DFT results

the gas-phase dissociative ionization e⁻ + SiMe2(OSiMe3)2 → (CH3)3SiOSi(CH3)2OSi(CH2)(CH3)2 + H⁺ + 2 e⁻ (parent molecule: octamethyltrisiloxane) was studied in PBE0-D3(BJ)//ωB97X-D3(BJ) (remark: not checked against measurements), where its thermochemical threshold energy at 0 K equals 17.81 eV.
the gas-phase electron-impact dissociative ionization e + GeH3(OH) → GeH2(OH)⁺ + H + 2e was studied in CCSD(T)//ωB97X-D3(BJ) (remark: not checked against measurements), where its thermochemical threshold energy at 0 K equals 11.05 eV.
Within r²SCAN-D4//ωB97X-D3(BJ), the gas-phase dissociative electron attachment e⁻ + RuCpH → RuCp⁻ + H (remark: not checked against measurements; a ground state's spin is unsure) is found to have a thermochemical threshold energy at 0 K of 2.55 eV.
Within r²SCAN-D4//ωB97X-D3(BJ), the gas-phase dissociative electron attachment e⁻ + Ni(CO)3(SMe2) → Ni(CO)2(SMe2)⁻ + CO (remark: not checked against measurements; the double hybrid and the other functionals disagree) is found to have a thermochemical threshold energy at 0 K of 0.87 eV.
the gas-phase dissociative electron attachment e⁻ + SnHMe → SnH + CH3⁻ was studied in B2GP-PLYP-D3(BJ)//ωB97X-D3(BJ) (remark: not checked against measurements), where its thermochemical threshold energy at 0 K equals 2.31 eV.
the gas-phase dissociative electron attachment e⁻ + SnMeI2 → SnI2 + CH3⁻ was studied in PBE0-D3(BJ)//ωB97X-D3(BJ) (remark: not checked against measurements), where its thermochemical threshold energy at 0 K equals 1.19 eV.
ZrCl3⁻ formation through loss of neutral OCH2CF3 in DEA to gaseous ZrCl3(OCH2CF3) was studied in ωB97M-V//ωB97X-D3(BJ) (remark: not checked against measurements; a ground state's spin is unsure), where its thermochemical threshold energy at 0 K equals 3.53 eV.
the gas-phase dissociative ionization e⁻ + Hf(tBu)(OMe)3 → Hf(tBu)(OMe)2 + OCH3⁺ (rearranged) + 2 e⁻ was studied in ωB97M-V//ωB97X-D3(BJ) (remark: not checked against measurements), where its thermochemical threshold energy at 0 K equals 12.56 eV.
Within PBE0-D3(BJ)//ωB97X-D3(BJ), the gas-phase dissociative ionization e⁻ + TiCl(NMe2) → TiCl + NMe2⁺ + 2 e⁻ (remark: not checked against measurements; a ground state's spin is unsure; the ion is taken intact, though it has a lower isomer) is found to have a thermochemical threshold energy at 0 K of 12.15 eV.
Within B2GP-PLYP-D3(BJ)//ωB97X-D3(BJ), the gas-phase dissociative ionization e⁻ + SnMe2F2 → SnMeF2 + CH3⁺ + 2 e⁻ (remark: not checked against measurements) is found to have a thermochemical threshold energy at 0 K of 12.66 eV.
Within r²SCAN-D4//ωB97X-D3(BJ), the gas-phase dissociative electron attachment e⁻ + Si(SiMe3)F3 → SiF3 + SiMe3⁻ (remark: not checked against measurements) is found to have a thermochemical threshold energy at 0 K of 2.79 eV.
dissociative electron attachment to gas-phase WHF3 yielding F⁻ and WHF2 was studied in ωB97M-V//ωB97X-D3(BJ) (remark: not checked against measurements; a ground state's spin is unsure), where its thermochemical threshold energy at 0 K equals 2.27 eV.
Within r²SCAN-D4//ωB97X-D3(BJ), the OAc⁻ + Rh(NH2)(OAc) fragmentation channel in DEA to gaseous Rh(NH2)(OAc)2 (remark: not checked against measurements) is found to have a thermochemical threshold energy at 0 K of 0.39 eV.
the ionizing electron–Mo(CO)(PF3) collision producing Mo(CO) + PF3⁺ + 2e in the gas phase was studied in CCSD(T)//ωB97X-D3(BJ) (remark: not checked against measurements; some of this molecule's thresholds have a large triples correction; a ground state's spin is unsure), where its thermochemical threshold energy at 0 K equals 12.93 eV.
Within ωB97M-V//ωB97X-D3(BJ), the gas-phase dissociative ionization e⁻ + BH3(PMe3) → BH2(PMe3)⁺ + H + 2 e⁻ (remark: not checked against measurements) is found to have a thermochemical threshold energy at 0 K of 9.74 eV.
Within ωB97M-V//ωB97X-D3(BJ), the gas-phase electron-impact dissociative ionization e + CH2FCHF2 → CHF2CHF⁺ + H + 2e (parent molecule: 1,1,2-trifluoroethane) is found to have a thermochemical threshold energy at 0 K of 13.44 eV.
the gas-phase ion-pair formation e⁻ + GaMe(NH2)2 → GaMe(NH2)⁺ + NH2⁻ + e⁻ was studied in ωB97M-V//ωB97X-D3(BJ) (remark: not checked against measurements), where its thermochemical threshold energy at 0 K equals 9.44 eV.
the gas-phase dissociative ionization e⁻ + InCpMe → InCp⁺ + CH3 + 2 e⁻ was studied in PBE0-D3(BJ)//ωB97X-D3(BJ) (remark: not checked against measurements), where its thermochemical threshold energy at 0 K equals 7.96 eV.
the gas-phase dissociative ionization e⁻ + AlF3(thf) → AlF3 + THF⁺ + 2 e⁻ (thf: tetrahydrofuran) was studied in PBE0-D3(BJ)//ωB97X-D3(BJ) (remark: not checked against measurements), where its thermochemical threshold energy at 0 K equals 10.68 eV.
the ionizing electron–CF3OO collision producing CF3 + O2⁺ + 2e in the gas phase (parent molecule: trifluoromethylperoxyl radical) was studied in r²SCAN-D4//ωB97X-D3(BJ) (remark: not checked against measurements), where its thermochemical threshold energy at 0 K equals 13.88 eV.
Within B2GP-PLYP-D3(BJ)//ωB97X-D3(BJ), the gas-phase dissociative electron attachment e⁻ + AlCl(OtBu) → AlCl + OtBu⁻ (remark: not checked against measurements) is found to have a thermochemical threshold energy at 0 K of 1.18 eV.
dissociative electron attachment to gas-phase CHCl yielding H⁻ and CCl was studied in CCSD(T)//ωB97X-D3(BJ) (remark: not checked against measurements; a ground state's spin is unsure; spin-contaminated), where its thermochemical threshold energy at 0 K equals 2.57 eV.
dissociative electron ionisation of an isolated ReO3F molecule giving neutral ReO3, F⁺ and 2 outgoing electrons was studied in ωB97M-V//ωB97X-D3(BJ) (remark: not checked against measurements), where its thermochemical threshold energy at 0 K equals 22.78 eV.
the gas-phase dissociative electron attachment e⁻ + SiH3(nBu) → SiH2(nBu) + H⁻ was studied in CCSD(T)//ωB97X-D3(BJ) (remark: not checked against measurements), where its thermochemical threshold energy at 0 K equals 3.23 eV.